Calculations on gaseous [InCl2(NEt2)]2 with PBE0-D3(BJ) yield a R(In-Cl), central atom-ligand of 2.337 Å, a R(In-N), central atom-ligand of 2.196 Å, an IAO net atomic charge on the central indium atom of 0.96 e, a q(In) of the central atom from Bader analysis of 1.64 e and an interatomic distance between the two central atoms of 3.173 Å.

With r²SCAN + T-matrix and Boltzmann transport, we obtain for a Be-for-C substitution in 4H-SiC (4H phase, Be displaced from the quasi-cubic C site into an interstitial-vacancy-like geometry, +4 charge state, without phonon-electron scattering, isotropic average) (remark: this method missed its lab check on dopants that give free carriers; the defect's scattering is probably a little low; rough, as it's largely extrapolated to long waves) a κ_lat(300 K) at a defect concentration of 1×10²¹ cm⁻³ of 85.4 W m-1 K-1.

Calculations on the reaction Ni(acac)2* → Ni(acac)* + acac* on Al/Ni-terminated NiAl(110) (acac: acetylacetonate) with r²SCAN+rVV10//rev-vdW-DF2 (remark: the same calculation in rev-vdW-DF2 missed its lab check; no saddle was found on the path) yield an activation energy along the proposed path, from the adsorbed reactant of 0.33 eV and an E_max(proposed path) − E(gas-phase reactant) of -2.02 eV.

With LAK on r²SCAN geometries, we obtain for an O atom (of a hydroxyl; neighbours Zn at 2.02 Å (which has 4 O), Zn at 2.09 Å (5 O), In at 2.17 Å (6 O); H at 0.996 Å; 1.0 Å from the defect) at interstitial H (charge +1; as a hydroxyl; nearest metals Zn at 2.4 Å, In at 2.6 Å, Zn at 2.6 Å, Ga at 2.7 Å and In at 2.8 Å) in amorphous In-Ga-Zn oxide (In:Ga:Zn = 2:1:1) (remark: such values missed their lab check; a learned potential made the glass; includes a lasting rearrangement of the glass) a C_Q (e²qQ/h) of ¹⁷O of -4.04 MHz and a η (EFG) of 0.36.

Calculations on the aqueous conversion of [Ta(C2H4NO2)(OH)4] (distorted octahedral, singlet, ligand bound by 1 O on N and 1 carbonyl O, protonated at amide N) to [TaO(C2H4NO2)(OH)2(H2O)] (octahedral, singlet, ligand bound by 1 O on N and 1 carbonyl O, protonated at amide N) (balanced by liquid water; ligand, in any protonation state: acetohydroxamate) with PBE0-D3(BJ)/SMD//B3LYP-D4 with no outer waters (remark: not checked against measurements) yield a ΔG°(25 °C) of 4.1 kJ/mol.

Calculations on one triplet O2 molecule in methyl-terminated OSG (SiCOH) with Me/Si ≈ 0.33 (Si₃₀C₁₀O₅₅H₃₀ cell) (at the critical doorway of a single cell, a ring made of 11 Si and 11 O, centred 1.31 Å from the nearest atom in the unperturbed glass structure, closest approach (O–H) of 2.35 Å) with r²SCAN+rVV10 (remark: not checked against measurements; the glass is a bond-switching model; the search can miss sites where the gas takes an electron or reacts) yield an activation energy for permeation, from the gas phase to the top of the easiest path through the glass of 0.31 eV, a diffusion energy barrier ΔE_diff (top of the easiest pathway through the glass, with the lowest-energy site as zero) of 0.57 eV and a zero-point contribution to the permeation barrier of 0.04 eV.

With r²SCAN, we obtain for a Ga atom (neighbours O at 1.81, 1.82 and 1.92 Å; H at 1.65 Å; nearest metal In at 3.14 Å; 1.65 Å from the defect) at an O vacancy holding one H (charge +1; as H on metal; the missing O was bonded to 2 In and 1 Ga; nearest metals Ga at 1.7 Å, In at 2.0 Å, In at 2.4 Å, Ga at 3.3 Å and Zn at 3.8 Å) in amorphous InGaZnO4 of low density (4.75 g/cm³) (remark: such values missed their lab check; a learned potential made the glass) a NQCC C_Q for Ga-71 of 22.1 MHz and a η (EFG) of 0.47.

Calculations on the aqueous oxidation of the Si-As bond of Si(OH)3-AsH2 (a cluster model of arsenic-doped silicon) by H2O2 (+3 explicit H₂O, c(etchant) = 1 mol/L, stepwise oxidation, alternative to the most favorable path found) with ωB97M-V/SMD//B3LYP-D4 (remark: this method missed its lab check; probably too high, as this functional overestimates saddles with a long O-O bond) yield a ΔG‡ at 25 °C (maximum rise in G from the reactants or any prior minimum) of 125.3 kJ/mol.

With PBEsol (partly with r²SCAN force constants) + T-matrix and Boltzmann transport, we obtain for Hf on Ge's site in zinc-blende GeSi in F-43m (ordered model, neutral, Hf relaxed off the site, 1e20 defects/cm³, 300 K, relaxation-time approximation) (remark: the same calculation in r2SCAN missed its lab check; from a small supercell, whose images affect the defect strongly; the real, disordered material conducts heat much less well) a frequency below which phonons contribute 50% of κ_L of 1.0 THz and a phonon mean free path (MFP) at which cumulative κ reaches 50% of the total of 930 nm.

Calculations on the gas-phase dissociative electron attachment e⁻ + 2-C5F8 → CF3CCCF2 + CF3⁻ (parent molecule: octafluoro-2-pentyne) with B2GP-PLYP-D3(BJ)//ωB97X-D3(BJ) (remark: not checked against measurements) yield a thermochemical threshold at 0 K of 1.90 eV.

With PBEsol ΔSCF on HSE06 geometries, we obtain for an O atom (bonded to 3 Al at 1.78 to 1.93 Å; 2.3 Å from the defect's centre; 4.6 Å into the amorphous Al2O3 from the interface) at an O vacancy (charge 0; 5.4 Å into the amorphous Al2O3 from the interface) in a stack of amorphous-Al₂O₃/β-Ga₂O₃(2̄01) stack (remark: atoms' shifts narrowly missed their lab check; one small model of the interface; the glass has partly ordered) a XPS binding-energy shift of O 1s from the same atom's defect-free value of -0.49 eV, an initial-state part of the defect-induced O 1s BE shift (same atom, with vs. without the defect) of -0.42 eV and a final-state (screening) contribution to the O 1s binding energy shift relative to the same atom in the defect-free structure of -0.07 eV.

With PBEsol on r²SCAN+rVV10 geometries, we obtain for an unsupported 10-cation-layer (101) slab cleaved from ferroelectric o-HfO₂ (Pca21) (polar along c, both faces bare) (remark: not checked against measurements; it may have no barrier to the lower form; only metastable) a vacuum level of the positively polarized surface relative to the negatively polarized surface of -3.25 eV.